DD-RSH-CAM with spin-orbit coupling run on CsBF4 (space group Pnma) finished: computed excess of the smallest direct bandgap over the fundamental bandgap at the DD-RSH-CAM level = 0.00 eV
DD-RSH-CAM with spin-orbit coupling run on orthorhombic strontium hafnate (space group #62) finished: computed excess of the smallest direct bandgap over the fundamental bandgap at the DD-RSH-CAM level = 0.03 eV
DD-RSH-CAM with spin-orbit coupling run on Ba3Te2O9 (space group #194) finished: computed excess of the smallest direct bandgap over the fundamental bandgap at the DD-RSH-CAM level = 0.00 eV
DD-RSH-CAM with spin-orbit coupling run on Cd3Te2Se (space group #9) finished: computed excess of the smallest direct bandgap over the fundamental bandgap at the DD-RSH-CAM level = 0.00 eV
DD-RSH-CAM with spin-orbit coupling run on Mg3Se2S (space group #9) finished: computed excess of the smallest direct bandgap over the fundamental bandgap at the DD-RSH-CAM level = 0.00 eV
DD-RSH-CAM with spin-orbit coupling run on GaSiO3 (space group #162) finished: computed excess of the smallest direct bandgap over the fundamental bandgap at the DD-RSH-CAM level = 0.00 eV
DD-RSH-CAM with spin-orbit coupling run on wurtz-stannite AgCd2GaS4 finished: computed excess of the smallest direct bandgap over the fundamental bandgap at the DD-RSH-CAM level = 0.00 eV
DD-RSH-CAM with spin-orbit coupling run on alpha-mercurous molybdate finished: computed excess of the smallest direct bandgap over the fundamental bandgap at the DD-RSH-CAM level = 0.07 eV
DD-RSH-CAM with spin-orbit coupling run on BaLaGaO4 (space group #19) finished: computed excess of the smallest direct bandgap over the fundamental bandgap at the DD-RSH-CAM level = 0.02 eV
DD-RSH-CAM with spin-orbit coupling run on zincblende gallium antimonide finished: computed excess of the smallest direct bandgap over the fundamental bandgap at the DD-RSH-CAM level = 0.00 eV
DD-RSH-CAM with spin-orbit coupling run on GeSi2O6 (space group #5) finished: computed excess of the smallest direct bandgap over the fundamental bandgap at the DD-RSH-CAM level = 0.18 eV
DD-RSH-CAM with spin-orbit coupling run on Ca2Zn2P3 (space group C2/m) finished: computed excess of the smallest direct bandgap over the fundamental bandgap at the DD-RSH-CAM level = 0.06 eV
DD-RSH-CAM with spin-orbit coupling run on Al5Sb3Te3 (space group #25) finished: computed excess of the smallest direct bandgap over the fundamental bandgap at the DD-RSH-CAM level = 0.06 eV
DD-RSH-CAM with spin-orbit coupling run on stillwellite-type lanthanum borogermanate (space group #144) finished: computed excess of the smallest direct bandgap over the fundamental bandgap at the DD-RSH-CAM level = 0.01 eV
DD-RSH-CAM with spin-orbit coupling run on Cu2ZnIn2S5 (space group Cm) finished: computed excess of the smallest direct bandgap over the fundamental bandgap at the DD-RSH-CAM level = 0.00 eV
DD-RSH-CAM with spin-orbit coupling run on AgCd2InSe4 (space group #121) finished: computed excess of the smallest direct bandgap over the fundamental bandgap at the DD-RSH-CAM level = 0.00 eV
DD-RSH-CAM with spin-orbit coupling run on InAsSe (space group #62) finished: computed excess of the smallest direct bandgap over the fundamental bandgap at the DD-RSH-CAM level = 0.01 eV
DD-RSH-CAM with spin-orbit coupling run on SrSn2O3 (space group #54) finished: computed excess of the smallest direct bandgap over the fundamental bandgap at the DD-RSH-CAM level = 0.34 eV
DD-RSH-CAM with spin-orbit coupling run on Bi3ScO6 (space group #148) finished: computed excess of the smallest direct bandgap over the fundamental bandgap at the DD-RSH-CAM level = 0.10 eV
DD-RSH-CAM run on HP3-silicon disulfide finished: computed excess of the smallest direct bandgap over the fundamental bandgap at the DD-RSH-CAM level = 0.14 eV
DD-RSH-CAM with spin-orbit coupling run on Sb8Se3S9 (space group #2) finished: computed excess of the smallest direct bandgap over the fundamental bandgap at the DD-RSH-CAM level = 0.11 eV
DD-RSH-CAM with spin-orbit coupling run on LuGaO3 (space group #185) finished: computed excess of the smallest direct bandgap over the fundamental bandgap at the DD-RSH-CAM level = 0.06 eV
DD-RSH-CAM with spin-orbit coupling run on olivine magnesium orthogermanate finished: computed excess of the smallest direct bandgap over the fundamental bandgap at the DD-RSH-CAM level = 0.00 eV
DD-RSH-CAM with spin-orbit coupling run on Na2Sn4O9 (space group #165) finished: computed excess of the smallest direct bandgap over the fundamental bandgap at the DD-RSH-CAM level = 0.00 eV
DD-RSH-CAM with spin-orbit coupling run on Y3AlO6 (space group #36) finished: computed excess of the smallest direct bandgap over the fundamental bandgap at the DD-RSH-CAM level = 0.13 eV
DD-RSH-CAM with spin-orbit coupling run on Zn2Si2AsP3 (space group C2) finished: computed excess of the smallest direct bandgap over the fundamental bandgap at the DD-RSH-CAM level = 0.00 eV
DD-RSH-CAM with spin-orbit coupling run on BaAg2Te2 (space group #62) finished: computed excess of the smallest direct bandgap over the fundamental bandgap at the DD-RSH-CAM level = 0.00 eV
DD-RSH-CAM with spin-orbit coupling run on CaWN3 (space group #12) finished: computed excess of the smallest direct bandgap over the fundamental bandgap at the DD-RSH-CAM level = 0.03 eV
DD-RSH-CAM with spin-orbit coupling run on Cs2PtC2 (space group #164) finished: computed excess of the smallest direct bandgap over the fundamental bandgap at the DD-RSH-CAM level = 0.06 eV
DD-RSH-CAM with spin-orbit coupling run on C4N4Te (space group #19) finished: computed excess of the smallest direct bandgap over the fundamental bandgap at the DD-RSH-CAM level = 0.00 eV
DD-RSH-CAM with spin-orbit coupling run on gallium vanadate (GaVO4) (space group #82) finished: computed excess of the smallest direct bandgap over the fundamental bandgap at the DD-RSH-CAM level = 0.27 eV
DD-RSH-CAM with spin-orbit coupling run on Ag2CdGeTeS3 (space group #8) finished: computed excess of the smallest direct bandgap over the fundamental bandgap at the DD-RSH-CAM level = 0.07 eV